Calculations on a Mo-for-Ge substitution in rutile germania (P4_2/mnm, tetragonal) (M_tot = 0 μ_B at q = +2, M_tot = 1 μ_B at q = +1) with r2SCAN + one-dimensional multiphonon theory with HSE06 coupling (remark: other routes probably dominate; such values missed their lab check badly, and real capture can be far faster) yield a direct non-radiative multiphonon capture cross-section for electrons at room temperature, defect initially in charge state +2 of 3.1e-20 cm².

Calculations on the H-W pair (H_i–W_Hf) in ordered Hf0.5Zr0.5O2 (Pc, monoclinic) (net spin moment: 2 μB for charge -1, 1 μB for charge -2, metastable defect configuration for charge -1) with HISS + one-dimensional multiphonon theory with HSE06 coupling (remark: such values missed their lab check badly, and real capture can be far faster) yield a direct non-radiative multiphonon capture cross-section for electrons at room temperature, defect initially in charge state -1 of 2.9e-16 cm².

Calculations on the H-Si pair (H_i–Si_N) in β-silicon nitride (N site type: 3 × Si at mean 1.74 Å, spin polarization 1 μB at q = +1 and 0 μB at q = 0) with r2SCAN + one-dimensional multiphonon theory with HSE06 coupling (remark: one charge is never the lowest (negative U); such values missed their lab check badly, and real capture can be far faster) yield a direct nonradiative multiphonon hole capture cross section at room temperature, initial charge state 0 of 1.1e-15 cm².

Calculations on Rh on Si's site in 3C-SiC (F-43m) (net spin 0 μB at charge +1 and 1 μB at charge 0) with r2SCAN + one-dimensional multiphonon theory with HSE06 coupling (remark: from an extrapolated curve; such values missed their lab check badly, and real capture can be far faster) yield a direct non-radiative multiphonon capture cross-section for electrons at room temperature, defect initially in charge state +1 of 1.2e-13 cm².

Calculations on the Zr-As pair (Zr_Si–As_Si) in α-quartz silicon dioxide (P3_221, trigonal) (M_tot = 1 μ_B at q = 0, M_tot = 0 μ_B at q = -1) with DD-r2SCAN + one-dimensional multiphonon theory with HSE06 coupling (remark: one charge is never the lowest (negative U); such values missed their lab check badly, and real capture can be far faster) yield a direct non-radiative multiphonon capture cross-section for electrons at room temperature, defect initially in charge state 0 of 1.5e-23 cm².

With HSE06 + one-dimensional multiphonon theory, we obtain for an As-for-O substitution in monoclinic zirconium dioxide (P2_1/c, monoclinic) (at the O site with 3 Zr neighbors (average distance 2.09 Å), spin moment 0 μB in the +3 charge state and 1 μB in the +2 charge state, with the +3 charge state in a metastable structure) (remark: it has rearranged away from the named sites; one charge is never the lowest (negative U); other routes probably dominate; such values missed their lab check badly, and real capture can be far faster) a direct non-radiative multiphonon capture cross-section for electrons at room temperature, defect initially in charge state +3 of 6.2e-18 cm², a direct non-radiative multiphonon capture cross-section for electrons at 150 K, defect initially in charge state +3 of 7.3e-18 cm², a direct non-radiative multiphonon capture cross-section for electrons at 450 K, defect initially in charge state +3 of 8.9e-18 cm², a direct multiphonon electron capture coefficient at room temperature for the defect in charge state +3 of 4.1e-11 cm³/s and an activation energy of the electron capture cross-section near 300 K, charge state +3 of 0.01 eV.

Calculations on Pb on Al's site in alpha-Al2O3 (R-3c) (net spin 1 μB at charge 0 and 0 μB at charge -1) with HSE06 + one-dimensional multiphonon theory (remark: such values missed their lab check badly, and real capture can be far faster) yield a direct non-radiative multiphonon capture cross-section for electrons at room temperature, defect initially in charge state 0 of 6.6e-23 cm², a direct non-radiative multiphonon capture cross-section for electrons at 150 K, defect initially in charge state 0 of 9e-24 cm², a direct non-radiative multiphonon capture cross-section for electrons at 450 K, defect initially in charge state 0 of 7.5e-22 cm², a direct multiphonon electron capture coefficient at room temperature for the defect in charge state 0 of 1.3e-15 cm³/s and an activation energy of the electron capture cross-section near 300 K, charge state 0 of 0.13 eV.

With HSE06 + one-dimensional multiphonon theory, we obtain for Ga on Zn's site next to W on In's site in InGaZnO4 (P2/m) (with its cations ordered, on the In site with 6 O neighbours at a mean 2.19 Å, net spin 1 μB at charge +3 and 2 μB at charge +2) (remark: the pair isn't bound at some charges; from an extrapolated curve; near or past the s-wave limit, so it only shows fast capture; such values missed their lab check badly, and real capture can be far faster) a direct non-radiative multiphonon capture cross-section for electrons at room temperature, defect initially in charge state +3 of 2.2e-13 cm², a direct non-radiative multiphonon capture cross-section for electrons at 150 K, defect initially in charge state +3 of 4.4e-13 cm², a direct non-radiative multiphonon capture cross-section for electrons at 450 K, defect initially in charge state +3 of 1.5e-13 cm², a direct multiphonon electron capture coefficient at room temperature for the defect in charge state +3 of 5.2e-06 cm³/s and an activation energy of the electron capture cross-section near 300 K, charge state +3 of -0.03 eV.

Calculations on a Pd-for-Ti substitution in rutile (titania) (M_tot = 2 μ_B at q = +2, M_tot = 1 μ_B at q = +1) with HSE06 + one-dimensional multiphonon theory (remark: the same atoms are lower as another defect; depends on the cell's size; the host also self-traps holes; from an extrapolated curve; such values missed their lab check badly, and real capture can be far faster) yield a direct nonradiative multiphonon hole capture cross section at room temperature, initial charge state +1 of 3.8e-16 cm², a direct nonradiative multiphonon hole capture cross section at T = 150 K, initial charge state +1 of 6.9e-17 cm², a direct nonradiative multiphonon hole capture cross section at T = 450 K, initial charge state +1 of 7.9e-16 cm², a hole trapping coefficient at room temperature via direct multiphonon emission, trap charge state +1 prior to capture of 2.8e-09 cm³/s and a thermal activation energy of σ_p near 300 K, hole capture by the defect in charge state +1 of 0.05 eV.

Calculations on a Pd-for-Ga substitution in monoclinic gallium(III) oxide (Ga site type: 6 × O at mean 2.00 Å, spin polarization 0 μB at q = +1 and 1 μB at q = 0) with HISS + one-dimensional multiphonon theory with HSE06 coupling (remark: the host also self-traps holes; such values missed their lab check badly, and real capture can be far faster) yield a direct nonradiative multiphonon hole capture cross section at room temperature, initial charge state 0 of 8.4e-20 cm².

Calculations on Fe on Ga's site next to Sn on Ga's site in wurtzite GaN (P63mc) (net spin 5 μB at charge +1 and 4 μB at charge 0, in a metastable form at charge 0) with HSE06 + one-dimensional multiphonon theory (remark: other routes probably dominate; such values missed their lab check badly, and real capture can be far faster) yield a direct non-radiative multiphonon capture cross-section for electrons at room temperature, defect initially in charge state +1 of 4.8e-16 cm², a direct non-radiative multiphonon capture cross-section for electrons at 150 K, defect initially in charge state +1 of 8.2e-16 cm², a direct non-radiative multiphonon capture cross-section for electrons at 450 K, defect initially in charge state +1 of 4.1e-16 cm², a direct multiphonon electron capture coefficient at room temperature for the defect in charge state +1 of 1.3e-08 cm³/s and an activation energy of the electron capture cross-section near 300 K, charge state +1 of -0.01 eV.

With HSE06 + one-dimensional multiphonon theory, we obtain for P on O's site in wurtzite ZnO (P63mc) (net spin 1 μB at charge +6 and 0 μB at charge +5) (remark: it has rearranged away from the named sites; the same atoms are lower as another defect; an unsure charge correction; one vibration describes it poorly; from an extrapolated curve; other routes probably dominate; such values missed their lab check badly, and real capture can be far faster) a direct non-radiative multiphonon capture cross-section for electrons at room temperature, defect initially in charge state +6 of 3.4e-22 cm², a direct non-radiative multiphonon capture cross-section for electrons at 150 K, defect initially in charge state +6 of 5.4e-23 cm², a direct non-radiative multiphonon capture cross-section for electrons at 450 K, defect initially in charge state +6 of 3.1e-21 cm², a direct multiphonon electron capture coefficient at room temperature for the defect in charge state +6 of 7.9e-15 cm³/s and an activation energy of the electron capture cross-section near 300 K, charge state +6 of 0.11 eV.